Task: estimate the r2SCAN result for Zn<sub>3</sub>Ni<sub>4</sub>Ti<sub>2</sub> (space group C2/m).
Answer: unscreened Drude plasma energy 2.58 eV, lowest of the three principal unscreened plasma energies 1.88 eV, lowest-energy plasmon 14.50 eV, α<sub>s</sub> (opaque sample) 42 %, T<sub>vis</sub> of a 10 nm film 18 % and width of the hyperbolic frequency range 0.00 eV